* V2Mo2O11 in C2: DFT-HSE06 calculated energy band gap 2.5 eV